Calculated properties

We ran DFT-r2SCAN on orthorhombic lanthanum tungsten oxide LaWO4 (Cmmm, #65) (using the ScWO4 cell parameters) and found that its DOS within ~0.2 eV of EF is 0.288 states/eV per atom. When CaZnCuGe2 (I-4m2) is calculated with DFT-HSE06, the DOS within ~0.2 eV of EF is 0.155 states/eV per atom. When tetragonal calcium ruthenium iridium arsenide CaRuIrAs2 (I-4m2, #119) is calculated with HISS, the DOS within ~0.2 eV of EF is 0.274 states/eV per atom. We ran mBEEF on hexagonal dihafnium sulfide (Hf2S) (P6_3/mmc, #194) ((10-10) biaxial strain, ε = -2.4%) and found that its DOS within ~0.2 eV of EF is 0.342 states/eV per atom, its total energy per atom referenced to zero strain is 18.11 meV atom⁻¹ and its average in-plane stress (tensile positive) is -6.337 GPa. We ran DFT-HSE06 on trigonal discandium carbide (Sc2C) (P-3m1, #164) ((0001) biaxial strain, ε = +0.5%) and found that its DOS within ~0.2 eV of EF is 0.539 states/eV per atom, its Fermi-surface average of vF is 2.732 10⁵ m/s, its total energy per atom referenced to zero strain is 0.724 meV atom⁻¹ and its average in-plane stress (tensile positive) is 1.286 GPa. When tetragonal calcium gold zinc silicide CaAuZn2Si (I4mm, #107) (uniaxial [100] strain of -1.2%) is calculated with DFT-r2SCAN, the DOS within ~0.2 eV of EF is 0.292 states/eV per atom, the total energy per atom referenced to zero strain is 1.125 meV atom⁻¹ and the uniaxial stress σ (positive in tension) is -1.506 GPa. We ran OFR2 on tetragonal zirconium copper germanide ZrCuGe (P4/nmm, #129) and found that its DOS within ~0.2 eV of EF is 0.393 states/eV per atom. We ran DFT (LDA) on cubic Ti3SiC (Pm-3m, #221) (using the Ti3GaC cell parameters) and found that its DOS within ~0.2 eV of EF is 1.048 states/eV per atom. When tetragonal copper gold indium antimonide CuAu2InSb2 (P-4m2, #115) (using the AgAu2InSb2 cell parameters) is calculated with TPSS, the DOS within ~0.2 eV of EF is 0.363 states/eV per atom. When TiGaAl2 (I4/mmm) (on the lattice of ZrGaAl2) is calculated with DFT (LDA), the DOS within ~0.2 eV of EF is 0.409 states/eV per atom and the Fermi-surface average of vF is 5.118 10⁵ m/s. We ran DFT-r2SCAN on MgAlIn2 (I-4m2) (-1.5% biaxial strain in the (001) plane) and found that its DOS within ~0.2 eV of EF is 0.372 states/eV per atom, its Fermi-surface average of vF is 13.53 10⁵ m/s and its average in-plane stress (tensile positive) is -1.001 GPa. We ran AM05 on tetragonal CaY2Pt3 intermetallic (P4/mmm, #123) and found that its DOS within ~0.2 eV of EF is 0.462 states/eV per atom. We ran HISS on NbIr3 (Pm-3m) and found that its DOS within ~0.2 eV of EF is 0.205 states/eV per atom and its Fermi-surface average of vF is 8.669 10⁵ m/s. When orthorhombic ordered TiRh2Si0.5Ge0.5 (Cmmm, #65) ((001) biaxial strain, ε = -0.75%) is calculated with HISS, the DOS within ~0.2 eV of EF is 0.101 states/eV per atom, the total energy per atom referenced to zero strain is 2.766 meV atom⁻¹ and the average in-plane stress (tensile positive) is -4.395 GPa. We ran DFT-r2SCAN on WRuRhPt (Pmmm) (on the lattice of NbRuRhPt) and found that its DOS within ~0.2 eV of EF is 0.781 states/eV per atom and its Fermi-surface average of vF is 3.731 10⁵ m/s. When Mg3TiAg4 (P4/mmm) (on the lattice of Mg3ScAg4) is calculated with r2SCAN+D3(BJ)-ATM, the DOS within ~0.2 eV of EF is 0.581 states/eV per atom.